[DFT (r2SCAN)] natrite (Na₂CO₃): min. O–1NN distance = 1.286 Å, maximum distance from O to its first-shell neighbors = 1.288 Å
[DFT (PBEsol)] orthorhombic NbScBa₂O₆ in Pmm2, +2.4% biaxial strain in the (010) plane, other dimensions held (remark: doubtful): min. O–1NN distance = 1.854 Å
[DFT (PBE)] monoclinic Ge₃SiO₈ in C2: min. O–1NN distance = 1.635 Å, maximum distance from O to its first-shell neighbors = 1.769 Å
[DFT (PBE)] monoclinic Zn₆MgO₇ in Cm: min. O–1NN distance = 1.981 Å, maximum distance from O to its first-shell neighbors = 2.009 Å
[DFT (r2SCAN)] monoclinic ZrHfBaCaO₆ in Pm: min. O–1NN distance = 2.023 Å, maximum distance from O to its first-shell neighbors = 2.233 Å
[DFT (PBEsol)] H2CdO2 in Cm, -1% uniaxial strain along [100] (remark: doubtful): min. O–1NN distance = 0.987 Å
[DFT (PBE)] monoclinic MnSiCO in Cm: min. O–1NN distance = 1.766 Å, maximum distance from O to its first-shell neighbors = 1.766 Å
[DFT (PBEsol)] monoclinic LuLaO₃ in P2₁/m: min. O–1NN distance = 2.180 Å, maximum distance from O to its first-shell neighbors = 2.591 Å
[PBE+D3(BJ)] monoclinic Zn₂SO₄ in P2/c: min. O–1NN distance = 1.476 Å, maximum distance from O to its first-shell neighbors = 1.509 Å
[DFT (r2SCAN)] szomolnokite (H2FeSO5) in C2/c (remark: not the ground state): min. O–1NN distance = 0.986 Å, maximum distance from O to its first-shell neighbors = 1.765 Å
[DFT (PBE)] monoclinic TiHfO₄ in P2₁/m: min. O–1NN distance = 1.955 Å, maximum distance from O to its first-shell neighbors = 2.326 Å
[DFT (PBEsol)] monoclinic InCu₂ScO₄ in C2/m: min. O–1NN distance = 1.812 Å, maximum distance from O to its first-shell neighbors = 1.819 Å
[DFT (PBEsol)] monoclinic VNb₂TaO₁₀ in Pm: min. O–1NN distance = 1.603 Å, maximum distance from O to its first-shell neighbors = 2.177 Å
[DFT (r2SCAN)] HfTi2VO8 in Pm (remark: doubtful): min. O–1NN distance = 1.798 Å
[DFT (PBE)] B2HfO5 in P21/c: min. O–1NN distance = 1.429 Å, maximum distance from O to its first-shell neighbors = 1.539 Å
[DFT (PBEsol)] monoclinic Sn₂GeSiO₈ in P2/m: min. O–1NN distance = 1.755 Å, maximum distance from O to its first-shell neighbors = 2.279 Å
[DFT (PBEsol)] monoclinic CdPbS₂O₆ in Pm: min. O–1NN distance = 1.534 Å, maximum distance from O to its first-shell neighbors = 1.553 Å
[DFT (r2SCAN)] rhombohedral Mo₂As₂O in R3̄m, +3% uniaxial strain along [0001] (remark: doubtful): min. O–1NN distance = 1.892 Å, maximum distance from O to its first-shell neighbors = 1.892 Å
[DFT (PBE)] monoclinic GeSiO₄ in P2₁/c: min. O–1NN distance = 1.766 Å, maximum distance from O to its first-shell neighbors = 1.914 Å
[rev-vdW-DF2] rhombohedral SnZnO₃ in R3m, +2.4% biaxial strain in the (0001) plane (remark: doubtful): min. O–1NN distance = 2.031 Å
[DFT (PBEsol)] TaW2O8 in Amm2 (remark: doubtful): min. O–1NN distance = 1.891 Å
[DFT (PBEsol)] monoclinic MoHfO₅ in Pm: min. O–1NN distance = 1.765 Å, maximum distance from O to its first-shell neighbors = 2.144 Å
[DFT (PBE)] InCu3O2 in P2: min. O–1NN distance = 1.842 Å, maximum distance from O to its first-shell neighbors = 1.889 Å
[DFT (PBEsol)] wolframite-type WNiO₄: min. O–1NN distance = 1.823 Å, maximum distance from O to its first-shell neighbors = 2.097 Å